According to DFT (r2SCAN), an O atom (bonded to 1 Ga and 3 Zn at 1.88 to 2.04 Å) in amorphous InGaZnO4 of low density (5.24 g/cm³) (defect-free, quenched sample 1) (remark: such values missed their lab check; a learned potential made the glass; the sign means little, as η is near 1) has a ¹⁷O QCC (C_Q) of 1.92 MHz and an asymmetry parameter of the nuclear quadrupole interaction of 0.94.
According to r²SCAN+rVV10, the band of the N-H stretch of weakly hydrogen-bonded NH bonded to two Si (one mode per cell) at the reacting site after the step N-H* + SiMe3(NMe2) → N-SiMe3* + HNMe2 on α-cristobalite SiO2(101) with 4.9 NH2 per nm² (1.6 nm² cell) (remark: one of several forms of this termination; the product may have lower forms) has a bond length averaged over the stretching bonds of 1.022 Å, a bond-parallel Cartesian force constant k$_∥$ between the two bonded atoms of 38.8 eV/Å² and a H-bond length d(H···N) of 2.42 Å.